We ran r2SCAN+rVV10 on the reaction B-N + HF → B-F + H-N of one molecule with one B-N bond in a-BN (sp²) (for one 1.46 Å B–N linkage taken as typical, its target B having 3 bonds to N and its leaving N bridging 3 B at 121° and 129° to the linkage, with the molecule at the site before reaction) (remark: the glass is a bond-switching model) and found that its Bader charge on B at the site of attack is 2.28 e, its leaving N Bader charge is -2.26 e, its Bader charge of the fluorine from the molecule is -0.80 e and its net Bader charge on the transferring H is 0.74 e. We ran transition-state theory on r2SCAN+rVV10 on the reaction Ru(PhEt)(Et-chd) → Ru(PhEt)* + Et-chd* (Ru(PhEt)(Et-chd) = (1-ethyl-1,4-cyclohexadiene)(ethylbenzene)ruthenium) at a full inhibitor layer of ethanol (bound by EtOH → C2H5O* + ½ H2; 5.7 per nm²), less one molecule per cell, on clean Ru(0001) surface (1.57 nm² slab cell, gas phase at 10 Pa) (remark: not checked against measurements; from a constrained structure, not a true saddle; the inhibitors move aside, over an unknown barrier; the top may be a constrained point on the way into the layer; with estimated vibrations) and found that its Arrhenius activation energy at 250 °C, relative to the adsorbed state is 1.62 eV, its log₁₀ of the Arrhenius prefactor for the surface reaction starting from the adsorbed state, in s⁻¹, at 250 °C is 13.6, its log10[k(250 °C)/s⁻¹] for the adsorbed precursor state reacting is -2.0, its log10(k_−1/s⁻¹) for the reverse step at 250 °C is 8.8 and its log10 of the forward turnover frequency in s⁻¹ at 250 °C, neglecting the reverse reaction is -11.7. We ran transition-state theory on rev-vdW-DF2//r2SCAN+rVV10 on (benzene)(1,3-cyclohexadiene)ruthenium adsorbed on a full inhibitor layer of acetic acid (bound by AcOH + NH2* → C2H3O2* + NH3; 4.3 per nm²) on amorphous Si3N4, surface groups: 4.3 NH2/nm² + 4.3 NH/nm² (1.16 nm² periodic slab model) (remark: not checked against measurements; one patch of a glass that a learned potential made; the slab has a lower form; with estimated vibrations) and found that its kB T² d ln k_des/dT for molecular desorption at 250 °C is 0.60 eV, its log10 of the molecular desorption rate constant in s⁻¹ at 150 °C is 10.8, its log10 of the molecular desorption rate constant in s⁻¹ at 250 °C is 12.2 and its log10 of the molecular desorption rate constant in s⁻¹ at 350 °C is 13.1. We ran r2SCAN on an O atom (bonded to 1 In and 3 Zn at 1.87 to 2.24 Å) in amorphous InGaZnO4 of low density (4.75 g/cm³) (defect-free, quenched sample 3) (remark: such values missed their lab check; a learned potential made the glass) and found that its C_Q(¹⁷O) is 3.96 MHz and its η (EFG) is 0.74.